Calculated properties

According to hybrid DFT (HSE06), ordered YSn0.5Ge0.5 [C2/m] (2 + 2 superlattice) has a computed band gap E_g of 0.0 eV.

At the DFT (r2SCAN) level, CoGa2MgSr [P4/mmm] shows a computed band gap E_g of 0.0 eV.

According to hybrid DFT (HSE06), rutile-type cobalt fluoride has a computed band gap E_g of 4.9 eV.

At the r2SCAN+rVV10 level, Y2NiRh [Pmmn] (2 + 2 superlattice) shows a computed band gap E_g of 0.0 eV.